At the HSE06 hybrid DFT level, the (010) facet of monoclinic RbGeF₂Cl (P2₁/m) (18.0 Å thin film) shows an ionization potential (IP) of 6.6 eV.
According to HSE06 hybrid DFT, the (001) facet of monoclinic calcium diselenite (C2/c) (5.4 Å thin film) has an ionization potential (IP) of 7.3 eV.
According to MS0, the (11-20) facet of rhombohedral K₂Na₂HgAs₂ (R-3m) (10.6 Å thin film) has an ionization potential (IP) of 3.3 eV.
At the r2SCAN+D3(BJ) level, the (010) surface of Sc2S3 (C2/c) (10.8 Å film) shows an ionization potential (IP) of 6.1 eV.
According to DFT (PBEsol), the (010) facet of monoclinic TlHClBr (Cm) (15.0 Å thin film) has an ionization potential (IP) of 6.1 eV.
At the HSE03 level, the (110) facet of cubic Cs₂GeBr₆ (Fm-3m) (3.8 Å thin film) shows an ionization potential (IP) of 6.9 eV.
According to HSE06 hybrid DFT, the (001) surface of SrZnCl4 (I41/a) (3.6 Å film) has an ionization potential (IP) of 8.5 eV.
At the r2SCAN meta-GGA level, the (100) facet of orthorhombic Mg₃S₂Se (Immm) (7.4 Å thin film) shows an ionization potential (IP) of 5.4 eV.
At the r2SCAN+D3(BJ) level, the (11-20) facet of rhombohedral BeCd₄SSe₄ (R3m) (4.1 Å thin film) shows an ionization potential (IP) of 6.2 eV.
At the PBEsol+D3 level, the (11-20) facet of rhombohedral Sr₂AsI (R-3m) (18.2 Å thin film) shows an ionization potential (IP) of 3.2 eV.
At the HSEsol level, the (110) facet of tetragonal ordered AgCl₀.₅Br₀.₅ (I-42d) (4.2 Å thin film) shows an ionization potential (IP) of 7.0 eV.
At the PBEsol+D3(BJ) level, the (11-20) facet of trigonal Ca₂MgS₃ (P-3m1) (9.7 Å thin film) shows an ionization potential (IP) of 4.5 eV.
According to DFT (PBEsol), the (11-20) facet of rhombohedral La₂FeSnO₆ (R-3) (5.8 Å thin film) (remark: not the ground state) has an ionization potential (IP) of 4.5 eV.
At the DFT (PBEsol) level, the (010) facet of monoclinic LiFeAl₂O₆ (C2/m) (12.6 Å thin film) (remark: not the ground state) shows an ionization potential (IP) of 6.2 eV.
At the rVV10 level, the (010) facet of orthorhombic CaHOF (Pmn2₁) (11.1 Å thin film) shows an ionization potential (IP) of 6.8 eV.
At the r2SCAN meta-GGA level, the (10-10) surface of Pb2CdSTe2 (P-3m1) (11.3 Å film) shows an ionization potential (IP) of 4.7 eV.